Task: estimate the hybrid DFT (HSE06) result for interstitial O near the interface of amorphous HfO2 on amorphous Al2O3 (1.5 Å into the amorphous Al2O3 from interface 1, bonded to 2 O at charge +2, bonded to 2 Al + 1 Hf at charge -2) (remark: one site in one model; this method missed its lab check).
Answer: isotropic HFCC (17O) of the atom with the largest spin population, charge state -1 -58.1 MHz

Q: What does hybrid DFT (HSE06) give for Ga on Si's site near the interface of amorphous SiO2 on amorphous InGaZnO4 (1.3 Å into the amorphous SiO2 from interface 1, at a site bonded to 4 O) (remark: one site in one model; this method missed its lab check)?
A: The isotropic HFCC (17O) of the atom with the largest spin population, charge state 0 is -44.9 MHz.

Task: estimate the hybrid DFT (HSE06) result for oxygen interstitial near the interface between monoclinic HfO₂(001) and amorphous SiO₂ (in monoclinic HfO₂, 0.1 Å from interface 1, bonded to 1 O in the +2 charge state and to 2 Si in the -2 charge state) (remark: one site in one model; its depth differs with its charge; this method missed its lab check).
Answer: isotropic HFCC (17O) of the atom with the largest spin population, charge state -1 -35.7 MHz

Task: estimate the hybrid DFT (HSE06) result for substitutional Ga on an Hf site near the amorphous HfO₂/amorphous InGa₃Zn₂O₈ interface (at a depth of 1.5 Å in amorphous HfO₂ from interface 2, 6-fold coordinated by O) (remark: one site in one model; this method missed its lab check).
Answer: isotropic HFCC (17O) of the atom with the largest spin population, charge state 0 -44.3 MHz